DFT results

Task: estimate the binary-encounter-Bethe (BEB) theory on Hartree-Fock orbitals with an ωB97M-V threshold result for gaseous Me2C=CH2 (name: isobutene) (remark: not checked against measurements).
Answer: electron energy at the ionization cross section maximum 74 eV

Q: What does binary-encounter-Bethe (BEB) theory on Hartree-Fock orbitals with an ωB97M-V threshold give for gaseous SnCl (name: tin monochloride) (remark: not checked against measurements)?
A: The electron energy at the ionization cross section maximum is 54 eV.

Q: What does binary-encounter-Bethe (BEB) theory on Hartree-Fock orbitals with an ωB97M-V threshold give for gaseous GeHF2Cl (name: chlorodifluorogermane) (remark: not checked against measurements)?
A: The electron energy at the ionization cross section maximum is 90 eV.

Q: What does binary-encounter-Bethe (BEB) theory on Hartree-Fock orbitals with an ωB97M-V threshold give for gaseous SH (name: sulfanyl radical) (remark: not checked against measurements)?
A: The electron energy at the ionization cross section maximum is 62 eV.

Q: What does binary-encounter-Bethe (BEB) theory on Hartree-Fock orbitals with an ωB97M-V threshold give for gaseous N2 (name: nitrogen) (remark: not checked against measurements; its ionization threshold is unsure)?
A: The electron energy at the ionization cross section maximum is 97 eV.

Q: What does binary-encounter-Bethe (BEB) theory on Hartree-Fock orbitals with an ωB97M-V threshold give for gaseous CF3CF2CHF2 (name: 1,1,1,2,2,3,3-heptafluoropropane) (remark: not checked against measurements; its ionization threshold is unsure)?
A: The electron energy at the ionization cross section maximum is 126 eV.

Q: What does binary-encounter-Bethe (BEB) theory on Hartree-Fock orbitals with an ωB97M-V threshold give for gaseous 1-C4F8 (name: octafluoro-1-butene) (remark: not checked against measurements)?
A: The electron energy at the ionization cross section maximum is 124 eV.

Q: What does binary-encounter-Bethe (BEB) theory on Hartree-Fock orbitals with an ωB97M-V threshold give for gaseous cyclopentanone (remark: not checked against measurements)?
A: The electron energy at the ionization cross section maximum is 82 eV.

Task: estimate the binary-encounter-Bethe (BEB) theory on Hartree-Fock orbitals with an ωB97M-V threshold result for gaseous GeF2Cl2 (name: dichlorodifluorogermane) (remark: not checked against measurements).
Answer: electron energy at the ionization cross section maximum 87 eV

Q: What does binary-encounter-Bethe (BEB) theory on Hartree-Fock orbitals with an ωB97M-V threshold give for gaseous SnOCl2 (name: dichlorooxotin) (remark: not checked against measurements)?
A: The electron energy at the ionization cross section maximum is 74 eV.

Q: What does binary-encounter-Bethe (BEB) theory on Hartree-Fock orbitals with an ωB97M-V threshold give for gaseous Htriaz (name: 1,3-diisopropyltriazene) (remark: not checked against measurements)?
A: The electron energy at the ionization cross section maximum is 79 eV.

Task: estimate the binary-encounter-Bethe (BEB) theory on Hartree-Fock orbitals with an ωB97M-V threshold result for gaseous CF3COF (name: trifluoroacetyl fluoride) (remark: not checked against measurements).
Answer: electron energy at the ionization cross section maximum 124 eV

Task: estimate the binary-encounter-Bethe (BEB) theory on Hartree-Fock orbitals with an ωB97M-V threshold result for gaseous CHF=CF (name: 1,2-difluorovinyl radical) (remark: not checked against measurements).
Answer: electron energy at the ionization cross section maximum 104 eV

Q: What does binary-encounter-Bethe (BEB) theory on Hartree-Fock orbitals with an ωB97M-V threshold give for gaseous EtSH (name: ethanethiol) (remark: not checked against measurements)?
A: The electron energy at the ionization cross section maximum is 69 eV.

Q: What does binary-encounter-Bethe (BEB) theory on Hartree-Fock orbitals with an ωB97M-V threshold give for gaseous C2N2 (name: cyanogen) (remark: not checked against measurements)?
A: The electron energy at the ionization cross section maximum is 89 eV.

Q: What does binary-encounter-Bethe (BEB) theory on Hartree-Fock orbitals with an ωB97M-V threshold give for gaseous SiF2Cl2 (name: dichlorodifluorosilane) (remark: not checked against measurements)?
A: The electron energy at the ionization cross section maximum is 87 eV.

Task: estimate the binary-encounter-Bethe (BEB) theory on Hartree-Fock orbitals with an ωB97M-V threshold result for gaseous GeHF3 (name: trifluorogermane) (remark: not checked against measurements).
Answer: electron energy at the ionization cross section maximum 112 eV

Task: estimate the binary-encounter-Bethe (BEB) theory on Hartree-Fock orbitals with an ωB97M-V threshold result for gaseous CH2FCl (name: chlorofluoromethane) (remark: not checked against measurements).
Answer: electron energy at the ionization cross section maximum 86 eV

Q: What does binary-encounter-Bethe (BEB) theory on Hartree-Fock orbitals with an ωB97M-V threshold give for gaseous SnH2F (name: fluorodihydridotin) (remark: not checked against measurements)?
A: The electron energy at the ionization cross section maximum is 72 eV.

Q: What does binary-encounter-Bethe (BEB) theory on Hartree-Fock orbitals with an ωB97M-V threshold give for gaseous OF (name: oxygen monofluoride) (remark: not checked against measurements)?
A: The electron energy at the ionization cross section maximum is 122 eV.

Task: estimate the binary-encounter-Bethe (BEB) theory on Hartree-Fock orbitals with an ωB97M-V threshold result for gaseous OEt (name: ethoxyl radical) (remark: not checked against measurements; a structure keeps a stray imaginary mode).
Answer: electron energy at the ionization cross section maximum 85 eV

Task: estimate the binary-encounter-Bethe (BEB) theory on Hartree-Fock orbitals with an ωB97M-V threshold result for gaseous c-C4H3F5 (name: 1,1,2,2,3-pentafluorocyclobutane) (remark: not checked against measurements).
Answer: electron energy at the ionization cross section maximum 112 eV

Q: What does binary-encounter-Bethe (BEB) theory on Hartree-Fock orbitals with an ωB97M-V threshold give for gaseous CH2SiMe3 (name: trimethylsilylmethyl radical) (remark: not checked against measurements)?
A: The electron energy at the ionization cross section maximum is 71 eV.

Q: What does binary-encounter-Bethe (BEB) theory on Hartree-Fock orbitals with an ωB97M-V threshold give for gaseous SnF3 (name: tin trifluoride) (remark: not checked against measurements)?
A: The electron energy at the ionization cross section maximum is 108 eV.